crystal; symmetry; system; method; result
Ca3SeC3; Cmmm; +1.5% uniaxial strain along [010], other dimensions held; PBEsol+D4; "energy relative to the unstrained cell 2.360 meV/atom; uniaxial stress, positive in tension 2.453 GPa"
Mn2CoGe; F-43m, No. 216; +4.5% shear strain between [110] and [001]; MACE-MPA-0 (machine-learned potential); "energy relative to the unstrained cell 10.58 meV/atom; shear stress 6.323 GPa"
rhombohedral lanthanum gallate; -; +2.4% biaxial strain in the (0001) plane; r2SCAN; "energy relative to the unstrained cell 16.02 meV/atom; mean in-plane stress, positive in tension 8.802 GPa"
CaCu4P2; R-3m, No. 166; +1% biaxial strain in the (0001) plane, other dimensions held; PET-OMAD-S (machine-learned potential); "energy relative to the unstrained cell 2.440 meV/atom; mean in-plane stress, positive in tension 2.672 GPa"
CdZn2SeTe2; P2, No. 3; -1.2% uniaxial strain along [010]; PET-OMAD-S (machine-learned potential); "energy relative to the unstrained cell 0.553 meV/atom; uniaxial stress, positive in tension -0.596 GPa"
CsRbTe; P4/nmm, No. 129; +1.5% biaxial strain in the (001) plane; PBEsol+D3(BJ)-ATM; "energy relative to the unstrained cell 1.436 meV/atom; mean in-plane stress, positive in tension 0.306 GPa"
β-Ga2O3; C2/m; -1% uniaxial strain along [010]; PET-MAD-S 1.6 (machine-learned potential); "energy relative to the unstrained cell 0.948 meV/atom; uniaxial stress, positive in tension -2.842 GPa"
cubic cuprous nitride; -; +3% uniaxial strain along [111], other dimensions held; r2SCAN; "energy relative to the unstrained cell 5.676 meV/atom; uniaxial stress, positive in tension 4.369 GPa"
TiAs2S6; R3, No. 146; +1.5% biaxial strain in the (0001) plane; BEEF-vdW; "energy relative to the unstrained cell 2.597 meV/atom; mean in-plane stress, positive in tension 1.128 GPa"
YRuCu; Imma, No. 74; +2% biaxial strain in the (001) plane; PET-OMat-S (machine-learned potential); "energy relative to the unstrained cell 6.357 meV/atom; mean in-plane stress, positive in tension 2.836 GPa"
Pt3Au2Cu; P-3m1, No. 164; -1% uniaxial strain along [1-100]; EAM (force field); "energy relative to the unstrained cell 0.650 meV/atom; uniaxial stress, positive in tension -1.390 GPa"
Mg3Cd3Se5Te; P3m1, No. 156; -1.6% uniaxial strain along [0001]; MACE-MPA-0 (machine-learned potential); "energy relative to the unstrained cell 1.223 meV/atom; uniaxial stress, positive in tension -0.813 GPa"